Computed values

formula  system  functional  remark  ²⁹Si isotropic hyperfine coupling constant [MHz]  anisotropic part b of the silicon-29 hyperfine interaction (where A∥ = a + 2b) [MHz]
Si  (Ga_Si + Feᵢ) complex, charge 0, spin 3/2, about C3v symmetry, nucleus: Si with 1 Ga at 2.33 Å and 3 Si at 2.34 Å, 4.82 Å from the atom with the most spin  HSE06  the isotropic part lacks core polarization  -3.52  -0.34